Simulation summary

[r2SCAN+SOC] MgLaPt4Al2 [R-3m, No. 166], La_Mg⁰ center, periodic cell with 32 atoms: density of states within about 0.4 eV of the Fermi level = 0.385 states/eV per atom
[HSE12] cubic perovskite BaMoO3 [Pm-3m, No. 221], K_Ba center, x_K = 12.5% (remark: doubtful): density of states within about 0.4 eV of the Fermi level = 0.259 states/eV per atom
[DFT (LDA)] ScHf2TaC4 [P2/m, No. 10]: density of states within about 0.4 eV of the Fermi level = 0.162 states/eV per atom
[r2SCAN+SOC] ZrTa4C5 [I4/mmm, No. 139]: density of states within about 0.4 eV of the Fermi level = 0.286 states/eV per atom
[DFT (LDA)] 2H-TaSe2 [P6_3/mmc, No. 194], Pt_Ta center, 1/8 substitution (remark: doubtful: the cells may differ in a second way, such as a distortion that only some of them made, so their differences needn't come from the stated change): density of states within about 0.4 eV of the Fermi level = 0.449 states/eV per atom
[HSE03] MgAgSe2O6 [C2/m, No. 12], Bi_Se center, 1/6 substitution (remark: doubtful: the average over energy may be far from the value at the Fermi level itself, and can even change the other way): density of states within about 0.4 eV of the Fermi level = 0.029 states/eV per atom
[DFT-r2SCAN] HfOsP [P31m, No. 157]: density of states within about 0.4 eV of the Fermi level = 0.426 states/eV per atom
[DFT-HSE06] HfTa2Nb2C5 [R-3m, No. 166], V_Hf⁰ center, periodic cell with 40 atoms: density of states within about 0.4 eV of the Fermi level = 0.254 states/eV per atom